Computed values

Formula	Space group	System	Functional	Remark	Maximum stable charge state [e]	Minimum stable charge q_min [e]
S3SeZn4	No. 215	phosphorus replacing selenium (PSe), alloy with an ordered atomic arrangement	HSE06	not checked against measurements	1	-1